{"formula": "Sn3Ge4C3", "sg": "No. 8", "xc": "MACE-MPA-0 (machine-learned potential)", "bulk modulus [GPa]": 71}
{"formula": "HfNi2P2", "sg": "No. 139", "xc": "PBEsol", "bulk modulus [GPa]": 199}